DFT results

Task: estimate the harmonic transition-state theory on RPBE//rev-vdW-DF2 result for the reaction IrCp(CO)2* → IrCp(CO)* + CO* on Ir(211) (remark: an adsorbate's ring lies on the surface, and has nearly left its metal; it probably has a faster way to split).
Answer: log10(k_rev/s⁻¹) at 300 °C, per site at unit coverages 4.7

Q: What does harmonic transition-state theory on r2SCAN+rVV10//rev-vdW-DF2 give for the reaction Al(CH3)3F* + PtF5* → Al(CH3)2F* + Pt(CH3)F5* on Pt(111) (remark: the same calculation in rev-vdW-DF2 missed its lab check on barriers; a bond is so stretched that an adsorbate may be little more than its pieces; only an estimate, as no saddle converged)?
A: The log10(k_rev/s⁻¹) at 300 °C, per site at unit coverages is -3.9.

Task: estimate the harmonic transition-state theory on RPBE//rev-vdW-DF2 result for the dissociation of adsorbed BH3 to adsorbed BH2 and H on Mo(110) with 2.3 preadsorbed acetylacetonate ligands per nm² (1.75 nm² cell, acac: acetylacetonate) (remark: the layer rearranges into a higher form than its reference, and a lower one may exist; the layer has a lower arrangement that the search missed; the barrier may be too high, as the path starts above the reactants' lowest state).
Answer: log10(k_rev/s⁻¹) at 300 °C, per site at unit coverages 10.1

Task: estimate the harmonic transition-state theory on optB88-vdW//rev-vdW-DF2 result for the reaction dmap* → CH3N(CH3)CH2C(CH3)O* + H* on Al/Ni-terminated NiAl(110) precovered with 2.4 dmap per nm² (1.64 nm² cell, dmap: 1-dimethylamino-2-propoxide) (remark: the same calculation in rev-vdW-DF2 missed its lab check on clean surfaces' barriers; the layer rearranges into a lower form than its reference; the layer has a lower arrangement that the search missed; the layer rearranges into a higher form than its reference, and a lower one may exist).
Answer: log10(k_rev/s⁻¹) at 300 °C, per site at unit coverages 4.0

Q: What does harmonic transition-state theory on rev-vdW-DF2 give for the reaction HCOOH* → CHOH* + O* on Ru(0001) precovered with 1.3 COD per nm² (1.59 nm² cell, cod: 1,5-cyclooctadiene) (remark: this method missed its lab check on clean surfaces' barriers; an adsorbed state may be short-lived)?
A: The log10(k_rev/s⁻¹) at 300 °C, per site at unit coverages is 3.2.

Q: What does harmonic transition-state theory on optB88-vdW//rev-vdW-DF2 give for SiH3Cl(ads) → SiH3(ads) + Cl(ads) on TaSi2(10-12) (Si termination, I precoverage 6.5 nm⁻²) (slab area 1.53 × 10⁻¹⁴ cm² per cell) (remark: the same calculation in rev-vdW-DF2 missed its lab check on clean surfaces' barriers; the surface itself rearranges; the layer rearranges into a higher form than its reference, and a lower one may exist; an adsorbed state may be short-lived; the barrier may be far too high, as the path may not begin at the reactant's lowest pose; the search may have missed a lower arrangement of the layer)?
A: The log10(k_rev/s⁻¹) at 300 °C, per site at unit coverages is 7.5.

Q: What does harmonic transition-state theory on optB88-vdW//rev-vdW-DF2 give for the reaction HfCp2(NH)* → HfCp2* + NH* on Hf/N-terminated HfN(100) (remark: the same calculation in rev-vdW-DF2 missed its lab check on barriers; the barrier may be far too high, as the path may not begin at the reactant's lowest pose)?
A: The log10(k_rev/s⁻¹) at 300 °C, per site at unit coverages is 7.4.

Q: What does harmonic transition-state theory on optB88-vdW//rev-vdW-DF2 give for SiHI3* → SiHI2* + I* on the Ni-terminated (100) surface of δ-Ni2Si (b < a < c setting) with 2.9 PF3/nm² preadsorbed (slab area 1.05 × 10⁻¹⁴ cm² per cell) (remark: the same calculation in rev-vdW-DF2 missed its lab check on clean surfaces' barriers; the layer rearranges into a higher form than its reference, and a lower one may exist)?
A: The log10(k_rev/s⁻¹) at 300 °C, per site at unit coverages is 1.9 and the base-10 logarithm of the reaction probability per incident gas molecule at 300 °C, if not blocked by the layer is 0.0.

Q: What does harmonic transition-state theory on optB88-vdW//rev-vdW-DF2 give for the reaction CH4* → CH3* + H* on Ru/Si-terminated CsCl-type RuSi(110) precovered with 8.2 CH3 per nm² (slab area 0.97 × 10⁻¹⁴ cm² per cell) (remark: the same calculation in rev-vdW-DF2 missed its lab check on clean surfaces' barriers; the surface itself rearranges; the layer rearranges into a higher form than its reference, and a lower one may exist; the barrier may be too high, as the path starts above the reactants' lowest state)?
A: The log10(k_rev/s⁻¹) at 300 °C, per site at unit coverages is 8.2.

Q: What does harmonic transition-state theory on RPBE//rev-vdW-DF2 give for the dissociation of adsorbed cyclo[CH(SiI3)CHCHCHCH] into adsorbed Cp and SiI3 on the Si-terminated HfSi(210) surface (lattice parameters b < c < a) (remark: an adsorbate has partly split; it probably has a faster way to split; further bonds break past the saddle)?
A: The log10(k_rev/s⁻¹) at 300 °C, per site at unit coverages is -5.1.

Task: estimate the harmonic transition-state theory on r2SCAN+rVV10//rev-vdW-DF2 result for the reaction SiHCl3* → SiHCl2* + Cl* on Si-terminated tetragonal MoSi2(112) precovered with 2.4 (CH3)3CN per nm² (1.65 nm² cell) (remark: the same calculation in rev-vdW-DF2 missed its lab check on clean surfaces' barriers; the layer rearranges into a higher form than its reference, and a lower one may exist; the barrier may be too low, as DFT didn't follow the whole path).
Answer: log10(k_rev/s⁻¹) at 300 °C, per site at unit coverages -9.3

Q: What does harmonic transition-state theory on r2SCAN+rVV10//rev-vdW-DF2 give for the reaction CuI* + H* → Cu* + HI* on Al-terminated θ-CuAl2(001) precovered with 19.2 H per nm² (1.46 nm² cell) (remark: the same calculation in rev-vdW-DF2 missed its lab check on clean surfaces' barriers; the surface itself rearranges; the layer rearranges into a higher form than its reference, and a lower one may exist; the path's real top is probably higher; only an estimate, as no saddle converged)?
A: The log10(k_rev/s⁻¹) at 300 °C, per site at unit coverages is 6.1.